Computed values

According to TM, orthorhombic Li2MgBr2Cl2 (space group No. 65) has a formation energy of -1.9 eV/atom.

At the DFT-HSE06 level, rhombohedral Sc3N (space group No. 167) (remark: doubtful: it includes the strain energy of another functional's geometry) shows a formation energy of -0.9 eV/atom.

According to DFT-PBEsol, monoclinic Rb2SrSn2Se4 (space group No. 12) has a formation energy of -1.1 eV/atom.

At the DFT (LDA) level, rhombohedral Mg4S3O5 (space group No. 146) (remark: doubtful: it includes the strain energy of another functional's geometry) shows a formation energy of -1.6 eV/atom.